chemisorbed O atom on acac-modified Ru(0001) (ligand density 1.9 nm⁻²), 1.59 nm² cell, acac: acetylacetonate
functional: rev-vdW-DF2
remark: this method missed its lab check on clean surfaces
ΔE$_{form}$ (ref. H$_2$O(g) and H$_2$(g)): -0.39 eV

amorphous indium gallium zinc oxide with an atomic ratio of In:Ga:Zn = 1:1:4, O atom (bonded to 3 In and 1 Zn; 3.14 Å from the defect) at an O vacancy (charge 0; the missing O was bonded to 2 In and 2 Zn; nearest metals In at 1.8 Å, In at 2.2 Å, Zn at 2.4 Å, Zn at 3.0 Å and Zn at 3.4 Å)
functional: r²SCAN
remark: such values missed their lab check; a learned potential made the glass; it may ionize in a larger cell
¹⁷O C_Q: 2.68 MHz
EFG tensor asymmetry: 0.69

product adduct in the gas-phase ligand-exchange reaction of GaF$_3$ with BH$_3$ to give GaHF$_2$ and BH$_2$F, multiplicity = 1
functional: PBE0-D3(BJ)//ωB97X-D3(BJ)
remark: not checked against measurements
enthalpy at 298 K with respect to the infinitely separated reactants: -180.5 kJ mol⁻¹

gaseous ZnI
functional: PBE0-D3(BJ)
d_Zn-I (central atom-ligand bond): 2.491 angstrom
IAO atomic charge at the Zn center: 0.66 e
Q$_{Bader}$ of the central Zn: 0.42 e

the reaction SiCl3OH* → SiCl2OH* + Cl* on Si-terminated Mo3Si(110)
functional: optB88-vdW//rev-vdW-DF2
remark: the same calculation in rev-vdW-DF2 missed its lab check; DFT didn't follow the whole path
activation energy from the adsorbed reactant: 0.28 eV
apparent activation barrier, referenced to the gas-phase reactant: -0.40 eV

a-Si$_3$N$_4$ with an areal density of 4.3 per nm² for NH$_2$ and 4.3 per nm² for NH, reaction N-[C4H8O]* + Hf(NEtMe)4 → N-Hf(NEtMe)3* + [C4H8O]NEtMe* (Hf(NEtMe)4 = tetrakis(ethylmethylamido)hafnium) at a full inhibitor layer of butanal (bound by butanal → C4H8O*; 0.9 per nm²), supercell area of 1.16 nm²
functional: rev-vdW-DF2//r²SCAN+rVV10
remark: not checked against measurements; an unconfirmed saddle; crowded by its periodic images; its edge-sharing tetrahedra may be unusually reactive; one patch of a glass that a learned potential made; the slab has a lower form
barrier height measured from the adsorbed state: 2.64 eV

NiSi$_2$ in Fm$\bar{3}$m, #225, nitrogen atoms inserted at random interstitial positions, 2.9 defects per 100 lattice sites, static lattice, directionally averaged
functional: LDA + Kubo-Greenwood on PBEsol geometries
remark: not checked against measurements; over 15% unsure, as the sampled cells differ
ρ$_0$: 56.3 μΩ·cm
residual resistivity per unit defect concentration: 19 μΩ cm per % of sites

bare W(110) slab, tetrakis(tert-butoxo)hafnium adsorbed on a full inhibitor layer of 3-hexyne (bound by hexyne → C6H9* + ½ H2; 3.4 per nm²), supercell area 1.48 nm², p$_{gas}$ = 10 Pa
functional: transition-state theory on optB88-vdW//r²SCAN+rVV10
remark: not checked against measurements; with estimated vibrations
log10(equilibrium coverage) of the molecularly adsorbed species at 250 °C, as a fraction of sites and with reactions neglected: -7.0